{"compound": "Si(100)-(2×1) slab fully H-capped at the dimers, one H per dimer atom", "system": "etch step (*Si)2(*SiH)SiH + H2O(g) + NH3(g) → (*Si)2(*SiH)Si(OH) + H2(g) + NH3(g) (H2O replacing H, with NH3 as the proton's relay), 1.18 nm² slab cell", "method": "HSE06-D3(BJ)//r2SCAN+rVV10", "remark": "not checked against measurements", "co-adsorption energy of both molecules before reaction (negative if bound) [eV]": -0.66, "reaction energy (from the separated reactants to the separated products) [eV]": -0.46, "reaction energy (from the separated reactants to the adsorbed products, before desorption) [eV]": -0.88, "desorption energy of both gaseous products [eV]": 0.42}
{"compound": "amorphous SiO2 with 4.1 OH per nm²", "system": "etch step (*O)3Si(OH) + HF(g) + HF(g) → (*O)2SiF(OH) + *OH + HF(g) (HF breaking the Si-O back bond, with a second HF as the proton's relay), at a site where one Si atom starts bonded to O at 1.60, O at 1.63, O at 1.64, O at 1.64 Å, 1.45 nm² cell", "method": "HSE06-D3(BJ)//r2SCAN+rVV10", "remark": "not checked against measurements; one patch of a glass that a learned potential made; one site of one small amorphous model; the surface is metastable, as it has a lower form", "co-adsorption energy of both molecules before reaction (negative if bound) [eV]": -0.90, "reaction energy (from the separated reactants to the separated products) [eV]": -0.95, "reaction energy (from the separated reactants to the separated products, at the best site found) [eV]": -1.56, "reaction energy (from the separated reactants to the adsorbed products, before desorption) [eV]": -1.17}
{"compound": "monoclinic HfO2(-111), hydroxylated (2.3 nm⁻² terminal OH, 2.3 nm⁻² bridging OH, 2.3 nm⁻² H2O)", "system": "etch step *Hf + *OH + HF(g) + H2O(g) → *Hf-F + H2O(g) + H2O(g) (HF turning OH into H2O, with H2O as the proton's relay), 1.31 nm² slab cell", "method": "rev-vdW-DF2//r2SCAN+rVV10", "remark": "not checked against measurements", "co-adsorption energy of both molecules before reaction (negative if bound) [eV]": -1.58, "reaction energy (from the separated reactants to the separated products) [eV]": -0.29, "reaction energy (from the separated reactants to the separated products, at the best site found) [eV]": -0.46, "reaction energy (from the separated reactants to the adsorbed products, before desorption) [eV]": -2.01}
{"compound": "Si0.5Ge0.5(100)-(2×1) surface, each dimer atom capped by one H", "system": "etch step (*Ge)2GeF2 + HF(g) + H2O(g) → (*Ge)GeF3 + *GeH + H2O(g) (HF breaking the Ge-Ge back bond, with H2O as the proton's relay; once the site has reacted with 1 HF), 1.22 nm² slab cell", "method": "ωB97M-V//r2SCAN+rVV10", "remark": "not checked against measurements; one random arrangement of the alloy", "co-adsorption energy of both molecules before reaction (negative if bound) [eV]": -0.98, "reaction energy (from the separated reactants to the separated products) [eV]": -0.11, "reaction energy (from the separated reactants to the adsorbed products, before desorption) [eV]": -0.49, "desorption energy of the gaseous product [eV]": 0.38}